Computed values

Formula, Space group, Case, Theory, Remark, Result
PbGe3Te4, Pm, -, G0W0+BSE, "doubtful: the cells may differ in a second way, such as a distortion that only some of them made, so their differences needn't come from the stated change", median energy of the optical transitions 2.043 eV
titanium nitride Ti₄N₃, I4/mmm, -, SCAN, -, density of states within about 0.2 eV of the Fermi level 0.520 states/eV per atom
NaSbS₂, C2/m, ε_biax = +1.5% in the (001) plane, PET-OMAD-S (machine-learned potential), -, "energy relative to the unstrained cell 2.720 meV/atom; mean in-plane stress, positive in tension 1.290 GPa"
WMo₂Ni intermetallic, R3̄m, -, DFT (PBEsol), -, lowest optical phonon at the zone centre (negative if imaginary) -29.40 cm⁻¹
Co4NiCu3, R-3m, at 7.5 GPa, DFT (PBEsol), -, volume 10.5 Å³ per atom
Ga₇N₂As₃Sb₂, R3m, at 2 GPa, DFT (PBEsol), -, volume 20.3 Å³ per atom
FeSn2, I4/mcm, -2.4% biaxial strain in the (001) plane, SCAN+rVV10, -, net magnetic moment 0.60 μB per atom
beta-TaNO, P21/c, +0.75% shear strain between [001] and [010], PET-OMat-S (machine-learned potential), -, energy relative to the unstrained cell 0.205 meV/atom; shear stress 0.825 GPa